[r²SCAN+rVV10] LaY3Ni14 (R3m): net spin moment = 0.20 μ_B/atom
[r²SCAN+rVV10] Fe2SiGe (P21): net spin moment = 0.60 μ_B/atom [observed: FeSi0.5Ge0.5 (alloy, P213): saturation moment per atom 0.1 μB (polycrystal, spontaneous moment)]
[hybrid DFT (HSE06)] intermetallic RhNiCuGa, (110)-cut slab, about 8 Å thick, with Mn for the outermost Cu: net spin moment = 0.59 μ_B/atom
[r²SCAN+D3(BJ)] intermetallic Sc4AgCu (P4/mmm), (110) surface, 9.1 Å film: net spin moment = 0.15 μ_B/atom
[r²SCAN+rVV10] intermetallic Ta6Cr5Mn (Immm), (001) surface, 6.5 Å film: net spin moment = 0.84 μ_B/atom
[optB86b-vdW] intermetallic RuCoNi2 (R-3m): net spin moment = 0.61 μ_B/atom
[hybrid DFT (HSE06)] Heusler InCu2Gd: net spin moment = 1.78 μ_B/atom
[DFT (r2SCAN)] CaMnRuP2 (F222): net spin moment = 0.30 μ_B/atom
[DFT (r2SCAN)] FePt3Ni3 (R3m), (11-20) surface, 4.0 Å film: net spin moment = 1.08 μ_B/atom
[hybrid DFT (HSE06)] intermetallic Pt5Ni7 (C2/m), (001) surface, 11.0 Å film (remark: doubtful: the cells may be in different spin or electronic states, so their differences needn't come from the stated change): net spin moment = 0.73 μ_B/atom
[DFT (r2SCAN)] Y2FeC2 (C2/m), (010) surface, 10.0 Å film: net spin moment = 0.49 μ_B/atom
[r²SCAN+rVV10] σ-Ni2P2O7, (010) surface, 9.8 Å film (remark: not the ground state): net spin moment = 0.36 μ_B/atom
[DFT (r2SCAN)] intermetallic Fe6Co (I4/mmm), (101) surface, 8.3 Å film: net spin moment = 2.71 μ_B/atom
[DFT-PBEsol] Co4NiIn5 (P4/mmm), (110) surface, 6.5 Å film: net spin moment = 0.20 μ_B/atom
[HISS] EuCuGa3 (I4mm), (100) surface, 6.3 Å film (remark: not the ground state): net spin moment = 1.45 μ_B/atom
[LDA (VWN)] intermetallic FeCo2Ni4 (Cm): net spin moment = 1.17 μ_B/atom